Simulation summary

crystal & case & method & remark & segregation energy from the same defect in bulk TiSi2 (negative if bound) [eV] \\
\hline
diffusion of the interstitial H along the coincidence interface of C54 TiSi2(001) with two sheets of graphene & matched at 1:4 surface cells, rotated by 0.1°, graphene strained by -2.8% and -3.4%, with a the shortest axis and c the longest & r²SCAN+rVV10 & the same calculation in r2SCAN missed its lab check; an idealized interface & -0.75 \\